Calculated properties

[DFT (PBEsol)] Ge3Si5 [Pm, No. 6]: lattice parameter along the a axis = 6.766 angstrom, cell parameter along the b axis = 3.907 angstrom, length of lattice vector c = 6.770 angstrom
[LDA+U] Ca2TiSnO6 [I4/m, No. 87] (remark: doubtful: it includes the strain energy of another functional's geometry): mixing enthalpy with respect to I4/mcm CaTiO3 and I4/mcm CaSnO3 = 3.464 meV atom⁻¹
[DFT (PBEsol)] W2Mo3, (100) film, about 13 Å thick ({211} on the underlying cubic axes), with Co for the outermost Mo: mean NN distance = 2.514 angstrom, thickness between the outermost atoms = 10.55 angstrom, shortest interatomic distance between a substituted site and the remainder of the film = 2.321 angstrom
[DFT (PBEsol)] Mn5Si3-type Ti5Si3, neutral Si_Ti (8-fold site), 32 atoms/cell: average outward breathing displacement of the defect's nearest neighbours = -0.001 angstrom, maximum host-atom displacement Δr_max = 0.091 angstrom